Simulation summary

## SiO2 in P42/mnm, cleavage on the (001) plane, rutile-type structure, cut between atomic planes 1.33 Å apart, with Si and O outermost on both sides
r2SCAN+rVV10 on r2SCAN geometries results
remark: not checked against measurements
unrelaxed cleavage energy (total for both faces): 10.14 J m⁻²
maximum traction under rigid separation (estimated at the r2SCAN peak-traction opening): 79.6 GPa

## Si3N4 on the polar faces of GaN, N atom (bonded to 3 Si at 1.71 to 1.77 Å; 3.6 Å from the defect's centre; 5.3 Å into the amorphous Si3N4 from the interface at the N face (000-1) of GaN) at an N vacancy (charge +1; 3.7 Å into the amorphous Si3N4 from the interface at the Ga face (0001) of GaN) in a stack
r2SCAN ΔSCF on HSE06 geometries results
remark: atoms' shifts narrowly missed their lab check; one small model of the interface; includes a wider rearrangement of the stack; a lower structure may be missing; includes this model's interface dipole
N 1s binding energy shift referenced to the average in the interior of defect-free GaN: 0.21 eV

## the gas-phase reaction Os(CO)5 → Os(CO)4 + CO
a collision-limit estimate on r2SCAN-D4//PBE0-D3(BJ) results
remark: not checked against measurements
log₁₀ of the upper-bound high-pressure-limit rate coefficient in s⁻¹ at 200 °C: -0.9
log₁₀ of the upper-bound high-pressure-limit rate coefficient in s⁻¹ at 300 °C: 2.4
log₁₀ of the upper-bound high-pressure-limit rate coefficient in s⁻¹ at 400 °C: 4.8

## hafnon (hafnium silicate), hydrogen interstitial paired with yttrium incorporated on the hafnium sublattice, charge 0, atom: Y with 8 O at 2.15 to 2.40 Å and 1 H at 2.53 Å, part of the defect
PBEsol ΔSCF on r2SCAN geometries results
remark: such values missed their lab check, which had only other elements
Y 3d XPS chemical shift vs. Y on the Hf site (q = -1): 0.49 eV

## amorphous Ga-Zn oxide (Ga:Zn = 5:1), O atom (bonded to 3 Ga at 1.79 to 1.93 Å), defect-free, quenched sample 8
r2SCAN with semicore states results
remark: such values missed their lab check; a learned potential made the glass
nuclear quadrupole coupling constant C_Q of ¹⁷O: 5.34 MHz

## amorphous WO3, reaction W-O + HBr → W-Br + H-O of one molecule with one W-O bond, at one 1.7 Å bond picked for a low transition state, with the attacked W bonded to 5 O, and the leaving O to 1 W
r2SCAN on r2SCAN+rVV10 geometries results
remark: barely checked against measurements; a learned potential made the glass; its cells are open ones, with large voids; probably about 0.2 eV too low, to judge by coupled cluster on molecules; the search is unsure in glasses with a metal; the attacked bond doesn't fully break
saddle-point energy (isolated molecule + pristine glass taken as zero): 0.02 eV
E_act with respect to the molecule's most favorable state next to the bond: 0.27 eV

## AlF₃(s) in R-3c, etch reaction AlF3(s) + H2O(g) → AlF2(OH)(g) + HF(g)
rev-vdW-DF2//r2SCAN+rVV10 results
remark: only r2SCAN+rVV10 has a lab check's verdict
overall reaction energy, normalised to the number of atoms removed: 3.27 eV

## hexagonal La2O3 in P-3m1, Au on La's site
HSE06 results
remark: a further charge may be stable
lower end of the stable charge-state range: -4 e